Simulation summary

Task: estimate the r2SCAN+rVV10 result for C12H20Cl2N2OPt (P-1, #2).
Answer: mean Bader charge (N) -1.05 e, mean Bader charge (H) 0.10 e, mean Bader charge (Pt) 0.63 e, mean Bader charge (C) 0.15 e, mean Bader charge (O) -1.16 e and mean Bader charge (Cl) -0.56 e